{"formula": "NbVN2", "sg": "Pmm2", "xc": "PBEsol", "unit-cell parameter a [Å]": 2.750, "lattice constant b [Å]": 2.838, "unit-cell edge length c [Å]": 4.893}
{"formula": "ordered ZrSe1.5Te0.5", "sg": "Cm", "case": "two-dimensional crystal, 1 layer", "xc": "PBE", "calculated electronic band gap [eV]": 0.00}
{"formula": "CaAs2O6", "sg": "P-31m", "xc": "r2SCAN+D3(BJ)", "mean atomic volume [Å³ per atom]": 11.4}
{"formula": "Sb4SSeTe4", "sg": "Cm", "case": "sheet, 2 layers", "xc": "PBE+D3(BJ)", "mean distance to the closest neighbouring atom [Å]": 2.896, "vertical distance between the top and bottom atoms [Å]": 17.07, "avg. interlayer spacing [Å]": 9.764}
{"formula": "ZrSiC2", "sg": "P3m1", "case": "point defect As(C) (site 6 of 6), 1 in 18", "xc": "TPSS", "remark": "doubtful: it includes the strain energy of another functional's geometry", "substitution energy [eV]": -0.48}
{"formula": "Zn2NCl", "sg": "P3m1", "case": "sheet, 1 layer", "xc": "PET-OMAD-S+D3(BJ) (machine-learned potential)", "cleavage energy [J/m2]": 0.47}
{"formula": "(11-20)-oriented zinc silicon nitride surface", "sg": "P3m1", "case": "4.6 Å film", "xc": "r2SCAN", "surface energy σ [J/m2]": 1.51}
{"formula": "platinum disulphide", "sg": "P-3m1", "case": "two-dimensional crystal, 4 layers", "xc": "r2SCAN+rVV10", "cleavage energy [J/m2]": 0.38}
{"formula": "MoPtNi", "sg": "Imm2", "xc": "LDA", "remark": "doubtful: it includes the strain energy of another functional's geometry", "E_f [eV atom⁻¹]": -0.27}
{"formula": "CdZnSiO4", "sg": "I2_12_12_1", "case": "neutral point defect Si(i), 28-atom cell", "xc": "HSE06@PBE", "remark": "doubtful", "calculated largest eigenvalue gap in the neighborhood of the Fermi level [eV]": 1.837}
{"formula": "nickel", "case": "film with its surfaces parallel to the (111) planes, about 10 Å thick, with Co for the outermost Ni", "xc": "PBE", "calculated electronic band gap [eV]": 0.00}
{"formula": "Li2Sr2CTe", "sg": "Pmn21", "case": "(100) surface, 8.2 Å film", "xc": "TPSS", "CBM depth below vacuum [eV]": 2.00}